substitutional Ru on the Al site at the Σ3 (111)[1-10] symmetric tilt grain boundary of CsCl-type IrAl, one solute per 0.62 nm² of boundary area by DFT (PBEsol) (remark: not checked against measurements; the fracture surfaces are metastable) => Rice-Wang change in work of separation per solute atom, solute at its most stable site on either fracture surface (negative if embrittling) 0.23 eV
monoclinic HfO2 (P21/c), vanadium (V, which isn't a vacancy) on Hf's site, net spin 1 μB at charge 0 and 2 μB at charge -1 by DD-r2SCAN (remark: such values missed their lab check) => emission bandwidth at 0 K for electron capture by a center of charge 0 0.62 eV
rutile TiO2 with 2 Al for Ti and 2 F for O in 8 formula units, lowest arrangement found, stress-free, space group Cm, the ideal rutile cell's axes a ≤ b by DFT-LDA (remark: not checked against measurements; undoped rutile TiO2 comes out much too soft; includes local shifts around the defects) => mean polar off-centring of titanium along the a axis 0.010 angstrom, b component of the average Ti polar displacement 0.010 angstrom, average polar displacement of Ti along c 0.040 angstrom, ionic contribution to the polarization based on formal charges 5.7 μC/cm²
bare Ru(0001) versus methylated amorphous SiO2 (a model of SiOCH), with 2.8 Si-CH3 and 1.4 OH per nm², initial uptake of bis(acetylacetonato)dicarbonylruthenium after the inhibitor aniline (100 Pa; a full layer wherever it stays), precursor at 10 Pa by transition-state theory on optB88-vdW//r2SCAN+rVV10 (no better than guessing on published processes) (remark: r2SCAN+rVV10 missed its lab check on sticking probabilities; first steps on ideal surfaces, not a film's selectivity; one patch of a glass that a learned potential made; the slab may have a lower form; this approach missed its lab check on selectivity; uptake on Ru(0001) may be too high; uptake on SiOCH is rough) => log10 of the Ru(0001)/SiOCH uptake rate ratio at 250 °C 7.9
gas-phase dissociation Fe(CO)4(NCMe) → Fe(CO)3(NCMe) + CO, NCMe: acetonitrile by B2GP-PLYP-D3(BJ)//ωB97X-D3(BJ) (remark: not checked against measurements; the double hybrid and the other functionals disagree; spin-contaminated) => 0 K bond dissociation energy 3.16 eV
indium zinc oxide (amorphous, 1 In per 3 Zn), H atom (neighbours Zn at 1.80 Å (which has 3 O), Zn at 1.81 Å (4 O); nearest O at 2.33 and 2.49 Å) at an O vacancy holding two H (charge +1; as two H on metals; the missing O was bonded to 1 In and 3 Zn; nearest metals In at 1.9 Å, Zn at 2.1 Å, Zn at 2.2 Å, Zn at 2.4 Å and In at 3.3 Å) by r2SCAN meta-GGA (remark: a learned potential made the glass; the structure isn't a minimum in HSE06; this form is never the stable one in HSE06) => ¹H Fermi contact hyperfine coupling 664 MHz, smallest-magnitude eigenvalue of the ¹H hyperfine matrix 661 MHz, principal value of A(¹H) with the second-largest magnitude 663 MHz, largest-magnitude principal value of the ¹H hyperfine tensor 666 MHz
acetylacetonate release AlH(acac)* → AlH* + acac* on nickel (111), acac: acetylacetonate by harmonic transition-state theory on RPBE//rev-vdW-DF2 (remark: only an estimate, as no saddle converged; further bonds break past the saddle) => log10 of the forward rate constant in s⁻¹ at 200 °C -21.2, log10 of the forward rate constant in s⁻¹ at 300 °C -15.4, log10 of the forward rate constant in s⁻¹ at 400 °C -11.4, log10 of the backward rate constant in site⁻¹ s⁻¹ at 300 °C and unit coverages 5.8
Ge(110) with a single hydrogen atom chemisorbed on each first-layer germanium atom, etch step (*Ge)(*GeH)GeF2 + HCl(g) → (*Ge)GeClF2 + *GeH2 (HCl breaking the Ge-Ge chain bond; once the site has reacted with 1 HF), simulation cell of 1.36 nm² by r2SCAN+rVV10 => change Δp in the outward component of the cell's electric dipole moment from the starting surface to the activated complex -0.27 e Å, Hirshfeld partial charge on the reacting chlorine in the transition state -0.13 e, Hirshfeld partial charge on the reacting hydrogen in the transition state -0.01 e, outward supercell dipole with surface-bound products minus that of the starting surface -0.22 e Å
product complex of the gas-phase ligand exchange TiCpCl3 + Al(CH3)3 → Ti(CH3)CpCl2 + Al(CH3)2Cl, singlet state by PBE0-D3(BJ)//ωB97X-D3(BJ) (remark: not checked against measurements) => ΔH(298 K) relative to separated reactants -71.0 kJ mol⁻¹
AlN (wurtzite), Hf content 6.25% of cation sites, compensating cation vacancies 2.08% of cation sites, (0001) film, +1% biaxial strain, one Al44Hf3N48 SQS, single-domain by r2SCAN meta-GGA (remark: not checked against measurements) => C11 353 GPa, C12 123 GPa, C13 107 GPa, C33 299 GPa, C44 116 GPa
intermediate in the gas-phase exchange of ligands between CuCl and Al(CH3)3 to give Cu(CH3) and Al(CH3)2Cl, spin multiplicity 1, containing both the breaking and the forming bonds by PBE0-D3(BJ)//ωB97X-D3(BJ) (remark: not checked against measurements) => ΔH(298 K) relative to separated reactants -155.3 kJ mol⁻¹
C2H4 adspecies on the Si termination of tetragonal WSi2(112) by rev-vdW-DF2 => closest C(ads)–Si(surf) contact 1.91 angstrom, C-H bond length of the adsorbed species 1.10 angstrom, intra-adsorbate C–C bond length 1.54 angstrom
adsorbate-free Si(001)-(2×1), reaction AsH3(g) → AsH2* + H* (dissociative adsorption; AsH2 goes to the Si atom and H to the P atom) at the two atoms of one dimer (bare Si and bare P), A = 2.36 nm² per surface cell by transition-state theory on RPBE//r2SCAN+rVV10 (remark: r2SCAN+rVV10 missed its lab check on barriers) => common logarithm of the barrier-crossing frequency per free site, in s⁻¹, from the gas at 1 Torr and 400 °C -1.1, common logarithm of the barrier-crossing frequency per free site, in s⁻¹, from the gas at 1 Torr and 600 °C -0.2, common logarithm of the barrier-crossing frequency per free site, in s⁻¹, from the gas at 1 Torr and 800 °C 0.5, common logarithm of the barrier-crossing frequency per free site, in s⁻¹, from the gas at 1 Torr and 1000 °C 1.0
aqueous conversion of C10H15N2O8⁻ (singlet, protonated at amine N ×2 and carboxyl O) to C10H15N2O8⁻ (singlet, closed by a hydrogen bond from an acidic OH to another of its oxygens, protonated at amine N ×2 and carboxyl O), ligand, in any protonation state: ethylenediaminetetraacetate by ωB97M-V/SMD//B3LYP-D4 with 12 explicit outer waters and a learned potential's vibrations (remark: not checked against measurements; unsure by about 10 kJ/mol) => standard Gibbs energy change at 25 °C 19.0 kJ mol⁻¹
a free-standing (100) film of 3 cation layers cut from tetragonal (P42/nmc) ZrO2, indexed on a 3.6 × 3.6 × 5.2 Å cell, bare by r2SCAN+rVV10 (remark: not checked against measurements) => parent-crystal ΔE vs. bulk monoclinic (P21/c) 60.9 meV per cation
one Pd atom on free-standing nanoporous graphene with a pore made by removing one carbon hexagon, its 6 rim atoms replaced by O by r2SCAN+rVV10 (remark: this method missed its lab check) => binding energy at the global-minimum site with respect to the free atom, positive if bound 1.71 eV, energy at the top of the pass-through barrier, relative to the atom far from the sheet -0.59 eV, energy of the Pd atom at its global minimum site, bulk Pd as reference 2.73 eV, ΔE_TS for passing through the sheet (ref. bulk Pd) 3.85 eV, energy of the lowest-energy site referenced to the adatom on the pristine sheet -0.19 eV, transition-state energy for passing through the sheet, relative to an adatom on the pristine sheet 0.93 eV
dissociative (e,2e) reaction of gas-phase TaO2(OH) leading to neutral TaO(OH) and the O⁺ ion by PBE0-D3(BJ)//ωB97X-D3(BJ) (remark: not checked against measurements) => 0 K thermochemical threshold energy 20.38 eV
C2(ads) → 2 C(ads) on CoSi(100) (Co/Si termination) by harmonic transition-state theory on rev-vdW-DF2 (remark: this method missed its lab check on barriers; the surface itself rearranges) => log10 of the forward rate constant in s⁻¹ at 200 °C -9.6, log10 of the forward rate constant in s⁻¹ at 300 °C -5.7, log10 of the forward rate constant in s⁻¹ at 400 °C -2.9, log10 of the backward rate constant in site⁻¹ s⁻¹ at 300 °C and unit coverages 4.8
amorphous Si3N4 with 4.3×10¹⁴ cm⁻² NH2 and 4.3×10¹⁴ cm⁻² NH, reaction N-H* + Hf(NEtMe)4 → N-Hf(NEtMe)3* + HNEtMe (Hf(NEtMe)4 = tetrakis(ethylmethylamido)hafnium) at a full inhibitor layer of butanal (bound by butanal → C4H8O*; 0.9 per nm²), 1.16 nm² surface unit cell, gas-phase pressure of 10 Pa by transition-state theory on HSE06-D3(BJ)//r2SCAN+rVV10 (remark: not checked against measurements; crowded by its periodic images; its edge-sharing tetrahedra may be unusually reactive; one patch of a glass that a learned potential made; the slab has a lower form; with estimated vibrations) => activation energy for reaction out of the adsorbed state from the Arrhenius equation at 250 °C 0.55 eV, log k (base 10, k in s⁻¹) for the surface reaction from the adsorbed state at 250 °C 5.8
Y:HfO2 (polar Pca2_1, 12.5% cation substitution, dopants clustered on adjacent sites, compensating vacancies on 3.12% of O sites), zero external stress, Hf28Y4O62 periodic cell, one domain, index 1 for the long axis and 3 for the polar axis, pointing along P relative to fluorite by DFT (PBEsol) (remark: not checked against measurements; functionals disagree widely) => piezoelectric coefficient e33 0.24 C m⁻²
amorphous In-Ga oxide (In:Ga = 3:1), O atom (bonded to 3 In and 1 Ga at 1.87 to 2.45 Å), defect-free, quenched sample 2 by r2SCAN meta-GGA (remark: such values missed their lab check; a learned potential made the glass) => ¹⁷O quadrupolar coupling constant C_Q 2.54 MHz, electric-field-gradient (EFG) asymmetry η 0.74
short-circuited LaNiO3/KNbO3/LaNiO3 (001) capacitor with a tetragonal P4mm film and LaO-terminated electrodes, 17 cation planes thick, ending in NbO2, cubic perovskite LaNiO3 strained to fit the film, abrupt single-domain model, planes counted from the interface that the polarization points away from by r2SCAN+rVV10 (remark: not checked against measurements) => out-of-plane polar offset Δz(cation–anion) at cation plane 13 -0.05 angstrom, out-of-plane polar offset Δz(cation–anion) at cation plane 14 -0.05 angstrom, out-of-plane polar offset Δz(cation–anion) at cation plane 15 -0.10 angstrom, out-of-plane polar offset Δz(cation–anion) at cation plane 16 -0.09 angstrom, out-of-plane polar offset Δz(cation–anion) at cation plane 17 -0.17 angstrom
a-InGaZnO4 obtained at a quenching rate of 3 K ps⁻¹, O atom (bonded to 1 In, 1 Ga and 1 Zn; 1.74 Å from the defect) at interstitial H (charge -1; as a hydroxyl; nearest metals Ga at 2.4 Å, Zn at 2.5 Å, Zn at 2.6 Å, In at 2.7 Å and In at 2.8 Å) by HSE06 on r2SCAN geometries (remark: such values missed their lab check; a learned potential made the glass; metals trap two of the electrons, and in HSE06 such forms are almost never as stable as charge +1; includes a lasting rearrangement of the glass; the sign means little, as η is near 1) => ¹⁷O quadrupolar coupling constant C_Q -4.13 MHz
gaseous Si(SiH3), name: (silyl)silicon by ωB97M-V//ωB97X-D3(BJ) => Si 3p weight in the hole orbital created by vertical ionization 90 %, H 1s weight in the hole orbital created by vertical ionization 6 %, RMS radius of the orbital vacated by vertical ionization 1.7 angstrom